Simulation summary

compound; space group; measured; functional; result
Y4HgTe3; Pm-3m; -; r2SCAN+rVV10; "solar absorptivity of a planar surface 53 %; localized surface plasmon resonance quality factor −ε1/ε2 at 800 nm 0.54"
lead chloride iodide; P4/nmm; -; rev-vdW-DF2; net magnetization 0.00 μB/atom
GaTeI; Pnnm; GaTeI (phase not stated): density 4.75 g/cm³; r2SCAN+D4; "ρ 5.06 g/cm^3; energy above the convex hull of competing phases -29 meV/atom"
anti-K2NiF4-type Ba4As2O; -; -; r2SCAN+rVV10, averaged at 300 K; average effective mass of holes 0.45 m0
potassium metaphosphate; R3m; KPO3 (monoclinic, P21/c): formation enthalpy -1246 kJ/mol; HSE06; enthalpy of formation -2.07 eV/atom
RbSrBr3; Pnma; -; r2SCAN; volume 38.8 Å³/atom
KInIBr3; Cc; -; r2SCAN+rVV10; "ρ 3.72 g/cm^3; energy above the convex hull of competing phases 20 meV/atom; atomization energy per atom 2.81 eV/atom"
MgSeI6; P312; -; r2SCAN; "electric field gradient Vzz at the I site 70.42 10²¹ V/m²; iodine quadrupole asymmetry parameter 0.46; CQ(¹²⁷I) 1171.5 MHz"
RaPdTl; P-62m; -; r2SCAN; net magnetization 0.00 μB/atom
CsTa3Te3; P2_1/m; -; r2SCAN+rVV10; "ωp,max 3.47 eV; maximum-to-median ratio of the three principal plasma frequencies 4.2"
titanyl bromide; Imm2; -; r2SCAN+rVV10 with independent particles and HSE06's gap, at 589 nm; "double refraction at 589 nm (if that is longer than the direct-gap wavelength) 0.213; refractive index at 589 nm (for photon energies below the direct gap) 2.39"
NiGe3P4; I-42m; -; HSE06; computed energy band gap 0.38 eV